DFT results

Task: estimate the PET-OMAD-S (machine-learned potential) result for CdHOBr (space group P63mc).
Answer: average volume per atom 16 Å³ per atom

Task: estimate the DFT (r2SCAN) result for chalcopyrite ZnSiN2 (+0.5% (001) biaxial strain).
Answer: strain-induced change in total energy 0.445 meV/atom and mean in-plane normal stress in the tension-positive convention 1.417 GPa

Task: estimate the PBEsol on HSE06 bands with spin–orbit coupling result for ordered Ge0.5Si0.5C (space group P-4m2) (remark: doubtful).
Answer: direction-averaged μe at 300 K 1397 cm²/Vs, electron mobility in the ab plane at 300 K 1051 cm²/Vs, μn (∥ strain plane, avg., 300 K) 1051 cm²/Vs, directionally averaged hole mobility at 300 K 399.1 cm²/Vs, basal-plane μp at 300 K 401.8 cm²/Vs and c-axis hole mobility at 300 K 393.7 cm²/Vs

Task: estimate the DFT (PBEsol) result for TaCuGeSi (space group P4/nmm).
Answer: enthalpy of formation -0.3 eV atom⁻¹